Computed values

Task: estimate the HSEsol result for Ba2SrTeO6 [R-3, rhombohedral].
Answer: magnetization M 0.00 Bohr magnetons per atom

Task: estimate the r²SCAN result for AgHf12Sn3O32 [P1, triclinic] (remark: the magnetic order is undecided).
Answer: magnetization M 0.02 Bohr magnetons per atom

Q: What does HSE06+D3 give for Li2InAlTe4 [I-4]?
A: The magnetization M is 0.00 Bohr magnetons per atom.

Q: What does r2SCAN+rVV10 give for Ca4LaTe5 [I4/mmm, tetragonal]?
A: The magnetization M is 0.00 Bohr magnetons per atom.

Task: estimate the HSE result for BiMnO(AsO4) [P-1].
Answer: magnetization M 0.00 Bohr magnetons per atom

Q: What does r²SCAN give for Zr2TaC2 [C2/m, monoclinic]?
A: The magnetization M is 0.00 Bohr magnetons per atom.

Task: estimate the r²SCAN result for K3BaNb4O12 [Im-3m].
Answer: magnetization M 0.00 Bohr magnetons per atom

Task: estimate the r2SCAN+U result for LiTi2V3O8 [R-3m] (remark: the magnetic order is undecided).
Answer: magnetization M 0.15 Bohr magnetons per atom

Task: estimate the HSE result for Na8Tl7PbNi8F48 [P312, trigonal] (remark: the magnetic order is undecided).
Answer: magnetization M 0.01 Bohr magnetons per atom

Q: What does r²SCAN give for AgSi15C16 [Cm, monoclinic]?
A: The magnetization M is 0.00 Bohr magnetons per atom.

Task: estimate the r²SCAN result for Th4Ge3N2 [C2/m, monoclinic].
Answer: magnetization M 0.00 Bohr magnetons per atom

Task: estimate the r²SCAN result for SrCu4Al6 [P-6m2, hexagonal].
Answer: magnetization M 0.00 Bohr magnetons per atom